[r²SCAN+D3(BJ)] Rb2K2Sr3CaP4 in Fmm2: effective mass of electrons = 0.30 m₀
[r2SCAN] BaRaCaSeO6 in F-43m: effective mass of electrons = 0.50 m₀
[vdW-DF-cx] SrPbMo2O8 in I-4: effective mass of electrons = 1.60 m₀
[HSE06] Ga2Al2P3N in P3m1 (remark: doubtful: the gap is so narrow that the bands may be inverted): effective mass of electrons = 0.12 m₀
[optB88-vdW] Sn4PbSeTe4 in Cm (remark: doubtful: the gap is so narrow that the bands may be inverted): effective mass of electrons = 0.13 m₀
[PBEsol+D3(BJ)] Cs2BaCl4 in I4/mmm: effective mass of electrons = 0.44 m₀
[GLLB-SC] ordered Ga0.5Al0.5N in P3m1, at 9 gigapascals: effective mass of electrons = 0.27 m₀
[TASK] Ba2SrB2O6 in R-3m: effective mass of electrons = 0.63 m₀
[r2SCAN] CoGa2Se4 in I-42m: effective mass of electrons = 0.53 m₀
[PBEsol+D3] CdZn2SSe2 in I-4m2: effective mass of electrons = 0.11 m₀
[r²SCAN+D3(BJ)-ATM] NaScAg2Cl6 in R3 (remark: doubtful): effective mass of electrons = 3.01 m₀
[LDA] RbO in Immm, at the lattice parameters of CsO: effective mass of electrons = 0.74 m₀
[r²SCAN+D3(BJ)] CaThI6 in C2/m: effective mass of electrons = 1.07 m₀
[PBEsol] Na2InGaTe4 in I-4: effective mass of electrons = 0.19 m₀
[r2SCAN] RbIBr in C2/m: effective mass of electrons = 0.83 m₀
[r2SCAN] Sc2InGa3N6 in P-3m1: effective mass of electrons = 0.39 m₀
[PBEsol] Ra2LaBiO6 in R-3: effective mass of electrons = 0.47 m₀
[r2SCAN] SrRuCdH6 in Cm (remark: doubtful): effective mass of electrons = 0.84 m₀
[PBEsol+D3] AuInI4 in I-4: effective mass of electrons = 0.29 m₀
[MS1] YInOSe2 in P4/nmm: effective mass of electrons = 0.21 m₀
[LDA] Al6AsSb5 in P3m1: effective mass of electrons = 0.12 m₀
[PBEsol] Rb5AgC2O6F2 in Pm: effective mass of electrons = 0.69 m₀
[LDA] Bi2GaO4F in C2/m: effective mass of electrons = 0.42 m₀
[r2SCAN] BaHfPb2O6 in P4mm: effective mass of electrons = 0.22 m₀
[r²SCAN+D3(BJ)] BaPtSO6 in P312: effective mass of electrons = 2.21 m₀
[LDA] W3MoSe4Te4 in Pmm2 (remark: doubtful): effective mass of electrons = 0.69 m₀
[r²SCAN+D3(BJ)-ATM] HgMg2S2Se in R3m: effective mass of electrons = 0.16 m₀
[r2SCAN] YSc2AlN4 in R3m: effective mass of electrons = 0.30 m₀
[r²SCAN+D3(BJ)] Cs6B2S5O in Pm: effective mass of electrons = 0.70 m₀
[LDA] ZnSc2GeN4 in Pm: effective mass of electrons = 0.24 m₀
[HISS] Ga3AlP3Sb in R3m: effective mass of electrons = 0.22 m₀
[N12] MgTiIrIn in F-43m: effective mass of electrons = 2.14 m₀